Calculated properties

Within HSE06, TaTiMoPd (P4mm) is found to have a calculated electronic band gap of 0.00 eV.

Fe2Mn3Pt2Ni (Amm2) was studied in r2SCAN, where its calculated electronic band gap equals 0.00 eV.

Be2Cd3SSe4 (I-4m2) (+3% (001) biaxial strain) was studied in GW (G0W0 from PBEsol), where its calculated lowest direct band-gap energy E_dir equals 1.911 eV.

Fe2Co4AlZn (P4/nmm) was studied in SevenNet-l3i5 (machine-learned potential), where its B_0 equals 173 GPa.